| Formula | Symmetry | System | Functional | Remark | Electron work function [eV] |
|---|---|---|---|---|---|
| Ca₃RhIn₃Ge₂(10-10) surface | P-62m | 6.3 Å thick layer | DFT (PBEsol) | - | 3.55 |
| PtIn₂(101) surface | I4/mcm | 4.2 Å thick layer | hybrid DFT (HSE06) | - | 4.33 |
| ThCr2Si2-type BaRh₂As₂(101) surface | I4/mmm | 11.5 Å thick layer | DFT (PBEsol) | - | 4.12 |
| ScTi₃(001) surface | Cmcm | 4.7 Å thick layer | TM | - | 3.87 |
| WRu6Al5 | Cmmm | (010) surface, 6.3 Å film | r2SCAN+SOC | - | 4.69 |
| Au₆Cu₅In(001) surface | P2/m | 13.3 Å thick layer | DFT (r2SCAN) | - | 4.95 |
| PdNiAu₂Sn₆(010) surface | P2₁/c | 12.8 Å thick layer | DFT (PBEsol) | - | 4.28 |
| LaRhGe(001) surface | C2/m | 20.7 Å thick layer | DFT (r2SCAN) | - | 2.55 |
| Sc₂Cu₂Bi(101) surface | P4/mbm | 6.7 Å thick layer | DFT (r2SCAN) | - | 3.11 |
| SrCuGe(110) surface | I4₁md | 4.6 Å thick layer | DFT (PBEsol) | - | 2.66 |
| HfSeTe | Cm | sheet, 1 layer | rVV10 | - | 4.89 |
| Y₃NiIn₅ | - | (10-10)-oriented slab, film thickness ~13 Å, plane indexed on the ordered lattice, Tl replacing the outermost In atoms | DFT-LDA | - | 3.84 |
| ZrTeHI | R3m | ultrathin sheet, 4 monolayers | HISS | doubtful | 2.50 |
| LaFe(11-20) surface | R-3m | 3.9 Å thick layer | HSEsol | doubtful | 2.84 |
| SrCaAg(100) surface | I4mm | 9.5 Å thick layer | DFT (r2SCAN) | - | 3.04 |
| YRh₂Bi₂(010) surface | Pmmn | 4.7 Å thick layer | TM | - | 3.53 |
| MoNiB₂ | - | (001)-oriented slab, film thickness ~13 Å, plane indexed on the ordered lattice, Co replacing the outermost Ni atoms | DFT (r2SCAN) | doubtful | 4.24 |
| Bi₂SbTe(11-20) surface | R-3m | 11.5 Å thick layer | rev-vdW-DF2 | doubtful | 4.43 |
| Pt₃GeBi₅(10-10) surface | P31m | 22.7 Å thick layer | AM05 | - | 3.98 |
| Eu2RuH6 | Fm-3m | (110) surface, 7.8 Å film | DFT (r2SCAN) | - | 2.71 |
| RuPdP(110) surface | F-43m | 3.9 Å thick layer | hybrid DFT (HSE06) | - | 4.95 |
| Mg2Y | I41/amd | (001) surface, 13.8 Å film | hybrid DFT (HSE06) | - | 2.98 |
| CaMnNiP₂(100) surface | I-4m2 | 7.5 Å thick layer | hybrid DFT (HSE06) | doubtful | 3.94 |
| Hf₄ZrC₅(001) surface | I4/m | 9.2 Å thick layer | HISS | doubtful | 4.10 |
| YGaGe | P3m1 | (11-20) surface, 6.2 Å film | DFT (r2SCAN) | doubtful: the cell's symmetry or starting geometry may have kept it from a lower structure | 4.18 |
| MgIrZn2 | I4/mmm | (100) surface, 3.8 Å film | DFT-LDA | - | 2.86 |
| Zr₄RuAlC₂(11-20) surface | P-6m2 | 8.1 Å thick layer | DFT-LDA | - | 2.95 |
| TiTa2 | I4/mmm | (110) surface, 7.0 Å film | r2SCAN+SOC | - | 4.84 |
| Y₃Ni₂Si₂(010) surface | Immm | 8.1 Å thick layer | optPBE-vdW | - | 3.47 |
| Zr₃C₂(11-20) surface | R-3m | 5.0 Å thick layer | DFT (PBEsol) | - | 3.20 |
| NiCu₃(100) surface | I4/mmm | 5.3 Å thick layer | WC | - | 4.74 |
| Sc₂Sb | - | (101)-oriented slab, around 7 angstroms thick, outermost scandium swapped out for copper | v2-sregTM | - | 4.34 |